First-principles data

crystal & case & theory & density of states within about 0.2 eV of the Fermi level [states/eV per atom] & mean Fermi velocity [10⁵ m/s] & spin polarisation near the Fermi level [%] & largest spin moment on one atom [μB] & magnetocrystalline anisotropy (positive for an easy axis) [meV/atom] & magnetocrystalline anisotropy per volume (positive for an easy axis) [MJ/m³] \\
\hline
quaternary Heusler CrFeCoGe & (001)-plane biaxial strain: +1.6% & LDA & 0.793 & 1.316 & 95.89 & 1.579 & -0.036 & -0.521 \\